Computed values

crystal, space group, functional, remark, energy of mixing from Tl2SnFCl5 and Ag2SnFCl5 in the I4mm structure [meV/atom]
TlAgSnFCl5, "Imm2, #44", DFT-LDA, doubtful: it includes the strain energy of another functional's geometry, -4.119